Calculated properties

PBEsol run on ordered Cd0.4Zn0.6S0.6Se0.4 (Imm2, no. 44) finished: minimum optical phonon frequency ω_min at the Γ point (imaginary modes negative) = 42.55 cm⁻¹
r2SCAN run on Ba2In2O5 (C2/c, no. 15), neutral indium-site vacancy, 36-atom cell, from the pure elements finished: formation enthalpy = 7.1 eV
r2SCAN run on Ti8V4Pd3Au (Cm, no. 8) finished: mean nearest-neighbour (NN) distance of gold for a coordination number of 12 = 2.789 Å, mean nearest-neighbour (NN) distance of palladium for a coordination number of 12 = 2.767 Å
DD-PBE0 run on Cd3PI3 (Pm, no. 6), arsenic dopant on a phosphorus site, 1 in 4 finished: computed widest band gap in the vicinity of the Fermi level = 2.397 eV, computed energy of the lowest unoccupied state relative to the highest occupied state = 2.397 eV
r2SCAN run on rock-salt CdO, neutral oxygen self-interstitial, 32-atom cell (remark: doubtful: the average over energy may be far from the value at the Fermi level itself, and can even change the other way) finished: density of states within about 0.4 eV of the Fermi energy = 0.166 states/eV per atom
PBEsol run on Ti2Ni3Cu3 (R32, no. 155), neutral antisite nickel on the copper sublattice, 32-atom cell finished: density of states within about 0.4 eV of the Fermi energy = 0.508 states/eV per atom
vdW-DF-cx run on VCo5 (Cmmm) (remark: doubtful) finished: net magnetization = 0.6 μB per atom
PBEsol+D3 run on Mg2Cd3S3Se2 (R3m) finished: computed minimum direct energy gap = 1.036 eV